First-principles data

rhombohedral Ba7Ti2Ta4O21 (space group #166) | r²SCAN | calculated Eg^dir (with SOC) 3.27 eV